Simulation summary

hexagonal GaN, Li–H complex (Li_Ga–H_i), ground-state configuration in each charge state by DFT-HSE06 (remark: not checked against measurements) → P_min (q = 0), lowest principal value of the elastic dipole tensor Pij (P > 0 for expansion) 4.1 eV, middle principal value of the elastic dipole tensor Pij at q = 0 (positive = expands the crystal) 6.8 eV, elastic dipole tensor, max. principal value (q = 0, > 0 for expansion) 7.6 eV
alpha-quartz SiO2, Zr–Zr complex (ZrSi–ZrSi), ground-state configuration in each charge state by DFT-HSE06 (remark: the pair may not be bound; not checked against measurements) → P_min (q = 0), lowest principal value of the elastic dipole tensor Pij (P > 0 for expansion) 5.0 eV, middle principal value of the elastic dipole tensor Pij at q = 0 (positive = expands the crystal) 5.3 eV, elastic dipole tensor, max. principal value (q = 0, > 0 for expansion) 15.0 eV
HfZrO4 (hafnium zirconium oxide) (space group Pc), Al–W complex (AlHf–WHf), ordered alloy, lowest-energy configuration for each charge state by DFT-HSE06 (remark: not checked against measurements) → lowest diagonal component of the elastic dipole tensor in its principal axes, for charge state +1 and a Fermi level at the valence band edge (positive if it swells the crystal) -17.4 eV, middle eigenvalue of the elastic dipole tensor, charge state +1, EF at the valence band maximum (positive for lattice expansion) -14.4 eV, largest elastic dipole eigenvalue at charge +1, Fermi energy at the valence-band maximum (positive if the lattice expands) 0.1 eV
theta-Al2O3, Hf–vacancy complex (HfAl–VAl), ground-state configuration in each charge state by DFT-r2SCAN (remark: the supercell may bias an open shell's anisotropy; not checked against measurements) → lowest diagonal component of the elastic dipole tensor in its principal axes, for charge state -1 and a Fermi level at the valence band edge (positive if it swells the crystal) -4.4 eV, middle eigenvalue of the elastic dipole tensor, charge state -1, EF at the valence band maximum (positive for lattice expansion) 13.0 eV, largest elastic dipole eigenvalue at charge -1, Fermi energy at the valence-band maximum (positive if the lattice expands) 18.8 eV
C (space group Fd-3m), Mg–Mg complex (MgC–MgC), ground-state configuration in each charge state by DFT-r2SCAN → lowest diagonal component of the elastic dipole tensor in its principal axes, for charge state -2 and a Fermi level at the valence band edge (positive if it swells the crystal) 23.0 eV, middle eigenvalue of the elastic dipole tensor, charge state -2, EF at the valence band maximum (positive for lattice expansion) 65.0 eV, largest elastic dipole eigenvalue at charge -2, Fermi energy at the valence-band maximum (positive if the lattice expands) 65.0 eV
4H-SiC (space group P63mc), C on Si's site next to Ga on Si's site, in its lowest form at each charge by DFT-r2SCAN (remark: not checked against measurements) → P_min (q = 0), lowest principal value of the elastic dipole tensor Pij (P > 0 for expansion) -13.5 eV, middle principal value of the elastic dipole tensor Pij at q = 0 (positive = expands the crystal) -5.6 eV, elastic dipole tensor, max. principal value (q = 0, > 0 for expansion) -5.3 eV
baddeleyite-type HfO2, In–vacancy complex (InHf–VO), ground-state configuration in each charge state by DFT-HSE06 (remark: not checked against measurements) → lowest diagonal component of the elastic dipole tensor in its principal axes, for charge state +1 and a Fermi level at the valence band edge (positive if it swells the crystal) -2.0 eV, middle eigenvalue of the elastic dipole tensor, charge state +1, EF at the valence band maximum (positive for lattice expansion) 3.5 eV, largest elastic dipole eigenvalue at charge +1, Fermi energy at the valence-band maximum (positive if the lattice expands) 5.3 eV
A-La2O3, Ge–O complex (Ge_La–O_i), ground-state configuration in each charge state by DFT-HSE06 (remark: the pair may not be bound; not checked against measurements) → lowest diagonal component of the elastic dipole tensor in its principal axes, for charge state +1 and a Fermi level at the valence band edge (positive if it swells the crystal) -10.4 eV, middle eigenvalue of the elastic dipole tensor, charge state +1, EF at the valence band maximum (positive for lattice expansion) -4.2 eV, largest elastic dipole eigenvalue at charge +1, Fermi energy at the valence-band maximum (positive if the lattice expands) 6.2 eV
zircon (ZrSiO4), F–vacancy complex (FO–VSi), ground-state configuration in each charge state by DD-r2SCAN (remark: not checked against measurements) → lowest diagonal component of the elastic dipole tensor in its principal axes, for charge state -3 and a Fermi level at the valence band edge (positive if it swells the crystal) 10.8 eV, middle eigenvalue of the elastic dipole tensor, charge state -3, EF at the valence band maximum (positive for lattice expansion) 13.2 eV, largest elastic dipole eigenvalue at charge -3, Fermi energy at the valence-band maximum (positive if the lattice expands) 21.3 eV
zinc-blende AlAs (space group F-43m), Ti on Al's site next to a vacancy of Al, in the lowest form on its migration path by DFT-HSE06 (remark: not checked against measurements) → lowest diagonal component of the elastic dipole tensor in its principal axes, for charge state -2 and a Fermi level at the valence band edge (positive if it swells the crystal) -4.8 eV, middle eigenvalue of the elastic dipole tensor, charge state -2, EF at the valence band maximum (positive for lattice expansion) -3.3 eV, largest elastic dipole eigenvalue at charge -2, Fermi energy at the valence-band maximum (positive if the lattice expands) -2.0 eV
rhombohedral LaAlO3 (space group R-3c), Ca on La's site, in its lowest form at each charge by DFT-HSE06 (remark: rough, as the host's stress is far from linear; the supercell may bias an open shell's anisotropy; not checked against measurements) → lowest diagonal component of the elastic dipole tensor in its principal axes, for charge state +1 and a Fermi level at the valence band edge (positive if it swells the crystal) -13.3 eV, middle eigenvalue of the elastic dipole tensor, charge state +1, EF at the valence band maximum (positive for lattice expansion) 1.9 eV, largest elastic dipole eigenvalue at charge +1, Fermi energy at the valence-band maximum (positive if the lattice expands) 6.8 eV
β-Ga2O3, Be–S complex (BeGa–SO), ground-state configuration in each charge state by DFT-r2SCAN (remark: not checked against measurements) → lowest diagonal component of the elastic dipole tensor in its principal axes, for charge state -1 and a Fermi level at the valence band edge (positive if it swells the crystal) 0.9 eV, middle eigenvalue of the elastic dipole tensor, charge state -1, EF at the valence band maximum (positive for lattice expansion) 1.1 eV, largest elastic dipole eigenvalue at charge -1, Fermi energy at the valence-band maximum (positive if the lattice expands) 10.9 eV
monoclinic ZrO2 (space group P21/c), Ti–F complex (Ti_Zr–F_i), ground-state configuration in each charge state by DFT-HSE06 (remark: not checked against measurements) → lowest diagonal component of the elastic dipole tensor in its principal axes, for charge state -1 and a Fermi level at the valence band edge (positive if it swells the crystal) -6.9 eV, middle eigenvalue of the elastic dipole tensor, charge state -1, EF at the valence band maximum (positive for lattice expansion) -3.8 eV, largest elastic dipole eigenvalue at charge -1, Fermi energy at the valence-band maximum (positive if the lattice expands) -1.6 eV
cubic BAs (space group F-43m), interstitial Mn, in the lowest form on its migration path by DFT-r2SCAN (remark: not checked against measurements) → lowest diagonal component of the elastic dipole tensor in its principal axes, for charge state +1 and a Fermi level at the valence band edge (positive if it swells the crystal) 10.3 eV, middle eigenvalue of the elastic dipole tensor, charge state +1, EF at the valence band maximum (positive for lattice expansion) 12.1 eV, largest elastic dipole eigenvalue at charge +1, Fermi energy at the valence-band maximum (positive if the lattice expands) 12.1 eV
alpha-quartz GeO2, F–F complex (FO–FO), ground-state configuration in each charge state by DD-r2SCAN (remark: the pair may not be bound; not checked against measurements) → lowest diagonal component of the elastic dipole tensor in its principal axes, for charge state -2 and a Fermi level at the valence band edge (positive if it swells the crystal) -6.1 eV, middle eigenvalue of the elastic dipole tensor, charge state -2, EF at the valence band maximum (positive for lattice expansion) 1.0 eV, largest elastic dipole eigenvalue at charge -2, Fermi energy at the valence-band maximum (positive if the lattice expands) 2.2 eV
B4 ZnO, Au incorporated on the Zn sublattice (AuZn), ground-state configuration in each charge state by DD-r2SCAN (remark: not checked against measurements) → P_min (q = 0), lowest principal value of the elastic dipole tensor Pij (P > 0 for expansion) 3.8 eV, middle principal value of the elastic dipole tensor Pij at q = 0 (positive = expands the crystal) 6.2 eV, elastic dipole tensor, max. principal value (q = 0, > 0 for expansion) 11.0 eV
zinc-blende InP (space group F-43m), P–P complex (PIn–PIn), ground-state configuration in each charge state by DFT-HSE06 → P_min (q = 0), lowest principal value of the elastic dipole tensor Pij (P > 0 for expansion) -20.3 eV, middle principal value of the elastic dipole tensor Pij at q = 0 (positive = expands the crystal) -11.3 eV, elastic dipole tensor, max. principal value (q = 0, > 0 for expansion) -0.8 eV
B1 MgO, Sc–Ti complex (ScMg–TiMg), ground-state configuration in each charge state by DFT-r2SCAN (remark: the pair may not be bound; the supercell may bias an open shell's anisotropy; not checked against measurements) → lowest diagonal component of the elastic dipole tensor in its principal axes, for charge state +2 and a Fermi level at the valence band edge (positive if it swells the crystal) 7.4 eV, middle eigenvalue of the elastic dipole tensor, charge state +2, EF at the valence band maximum (positive for lattice expansion) 8.5 eV, largest elastic dipole eigenvalue at charge +2, Fermi energy at the valence-band maximum (positive if the lattice expands) 9.7 eV
fluorite CaF2, La–vacancy complex (LaCa–VF), ground-state configuration in each charge state by DD-r2SCAN (remark: the supercell may bias an open shell's anisotropy; not checked against measurements) → lowest diagonal component of the elastic dipole tensor in its principal axes, for charge state -1 and a Fermi level at the valence band edge (positive if it swells the crystal) 10.8 eV, middle eigenvalue of the elastic dipole tensor, charge state -1, EF at the valence band maximum (positive for lattice expansion) 10.8 eV, largest elastic dipole eigenvalue at charge -1, Fermi energy at the valence-band maximum (positive if the lattice expands) 11.8 eV
w-AlN, C–Ca complex (CN–CaAl), ground-state configuration in each charge state by DD-r2SCAN (remark: the pair may not be bound; not checked against measurements) → lowest diagonal component of the elastic dipole tensor in its principal axes, for charge state -2 and a Fermi level at the valence band edge (positive if it swells the crystal) 2.7 eV, middle eigenvalue of the elastic dipole tensor, charge state -2, EF at the valence band maximum (positive for lattice expansion) 36.2 eV, largest elastic dipole eigenvalue at charge -2, Fermi energy at the valence-band maximum (positive if the lattice expands) 36.2 eV
rutile SnO2 (space group P42/mnm), Ir incorporated on the Sn sublattice (IrSn), ground-state configuration in each charge state by DD-r2SCAN (remark: the supercell may bias an open shell's anisotropy; not checked against measurements) → lowest diagonal component of the elastic dipole tensor in its principal axes, for charge state +2 and a Fermi level at the valence band edge (positive if it swells the crystal) -9.8 eV, middle eigenvalue of the elastic dipole tensor, charge state +2, EF at the valence band maximum (positive for lattice expansion) -6.0 eV, largest elastic dipole eigenvalue at charge +2, Fermi energy at the valence-band maximum (positive if the lattice expands) -2.6 eV
β-Si3N4, Hf–P complex (HfSi–PSi), ground-state configuration in each charge state by DD-r2SCAN (remark: not checked against measurements) → lowest diagonal component of the elastic dipole tensor in its principal axes, for charge state -1 and a Fermi level at the valence band edge (positive if it swells the crystal) 3.9 eV, middle eigenvalue of the elastic dipole tensor, charge state -1, EF at the valence band maximum (positive for lattice expansion) 18.0 eV, largest elastic dipole eigenvalue at charge -1, Fermi energy at the valence-band maximum (positive if the lattice expands) 41.2 eV
cubic Y2O3 (space group Ia-3), interstitial Ni, in the lowest form on its migration path by DFT-HSE06 (remark: the supercell may bias an open shell's anisotropy; not checked against measurements) → lowest diagonal component of the elastic dipole tensor in its principal axes, for charge state +2 and a Fermi level at the valence band edge (positive if it swells the crystal) 3.2 eV, middle eigenvalue of the elastic dipole tensor, charge state +2, EF at the valence band maximum (positive for lattice expansion) 3.2 eV, largest elastic dipole eigenvalue at charge +2, Fermi energy at the valence-band maximum (positive if the lattice expands) 9.8 eV
wurtzite BeO, B–vacancy complex (BBe–VBe), ground-state configuration in each charge state by DFT-HSE06 (remark: not checked against measurements) → lowest diagonal component of the elastic dipole tensor in its principal axes, for charge state +1 and a Fermi level at the valence band edge (positive if it swells the crystal) -4.3 eV, middle eigenvalue of the elastic dipole tensor, charge state +1, EF at the valence band maximum (positive for lattice expansion) 0.0 eV, largest elastic dipole eigenvalue at charge +1, Fermi energy at the valence-band maximum (positive if the lattice expands) 4.1 eV